DFT results

When trigonal Y$_2$Pt$_4$In$_3$ (space group P-3m1) is calculated with r2SCAN-L, the mean density of states in a window of roughly ±0.2 eV centred on E$_F$ is 0.465 states/eV per atom.